DFT results

wurtzite Al$_{0.67}$Sc$_{0.33}$N(0001) film sandwiched between Ti-terminated TiN(111) electrodes under short-circuit conditions, 8 cation planes thick, ordered alloy with zigzag chains of the rarer cation, rock-salt TiN strained to fit the film, abrupt single-domain model, with Nb in place of the metal of the electrode's first plane at its top interface, polarized toward the top interface, at the interface that the polarization points toward; r2SCAN+rVV10 (remark: not checked against measurements; the electrode is strained by up to 5.6%); areal density of contacts between scandium in the film and niobium in the electrode: 25.3 per nm²; shortest contact distance between film Sc and electrode Nb atoms: 2.86 Å; average contact length d$_{avg}$ from scandium in the film to niobium in the electrode: 3.73 Å; areal density of contacts between aluminum in the film and niobium in the electrode: 21.7 per nm²; shortest contact distance between film Al and electrode Nb atoms: 3.06 Å; average contact length d$_{avg}$ from aluminum in the film to niobium in the electrode: 3.10 Å